Calculated properties

TiSi (Pnma), Au migration by the vacancy mechanism, on Si's site, paired with a vacancy of Si, axes b < c < a by RPBE on r2SCAN geometries (remark: not checked against measurements; activation energies built on it missed their lab check) -> diffusion barrier along [100] 2.87 eV, upper bound on the barrier to 3D long-range migration, E$_m$ 3.03 eV, highest saddle-point energy for solute jumps, relative to the most stable solute–vacancy pair 2.40 eV
the reaction MoH2Cp2* → MoH2(cyclo[CCHCHCHCH])(Cp)* + H* on Mo(111) by RPBE//rev-vdW-DF2 (remark: an adsorbate's ring lies on the surface, and has nearly left its metal; it probably has a faster way to split; only an estimate, as no saddle converged; further bonds break past the saddle) -> E$_a$ from the adsorbed reactant 1.16 eV